Computed values

Task: estimate the HSE06 result for the Hg_{Al} defect in 2H-AlN (charge +1, spin 1, about Cs symmetry, nucleus: Hg with 4 N at 2.11 to 2.26 Å, part of the defect, 2.26 Å from the atom with the most spin).
Answer: spin-up minus spin-down electron count in the atom's Voronoi cell 0.174 electrons, l = 0 projected spin population in the atom's PAW sphere -0.040 electrons, p-orbital spin population in the atom's PAW sphere 0.069 electrons and d-projected spin magnetization within the atom's PAW sphere 0.149 electrons

Q: What does HSE06 give for N on Ge's site next to Si on Ge's site in diamond-cubic Ge (space group Fd-3m) (at the measured lattice, charge 0, spin 1/2, about Cs symmetry, nucleus: Ge with 4 Ge at 2.45 Å, 4.0 Å from the atom with the most spin, mean of 2 alike)?
A: The spin-up minus spin-down electron count in the atom's Voronoi cell is 0.036 electrons, the l = 0 projected spin population in the atom's PAW sphere is 0.004 electrons, the p-orbital spin population in the atom's PAW sphere is 0.017 electrons and the d-projected spin magnetization within the atom's PAW sphere is 0.001 electrons.

Task: estimate the r2SCAN on HSE06 geometries result for vanadium substituting for Hf in monoclinic HfO2 (space group P21/c) (charge 0, spin 1/2, about C1 symmetry, nucleus: V with 7 O at 1.84 to 2.34 Å, part of the defect and with the most spin).
Answer: spin-up minus spin-down electron count in the atom's Voronoi cell 1.022 electrons

Q: What does HSE06 give for the Mg_{Si}-P_{C} associate in 4H-SiC (space group P63mc) (4H polytype, charge 0, spin 1/2, on the quasi-cubic site of C and the quasi-cubic site of Si, about Cs symmetry, nucleus: Si with 4 C at 1.85 to 1.89 Å, 1.85 Å from the atom with the most spin, mean of 2 alike)?
A: The spin-up minus spin-down electron count in the atom's Voronoi cell is 0.000 electrons, the l = 0 projected spin population in the atom's PAW sphere is -0.003 electrons, the p-orbital spin population in the atom's PAW sphere is -0.007 electrons and the d-projected spin magnetization within the atom's PAW sphere is 0.009 electrons.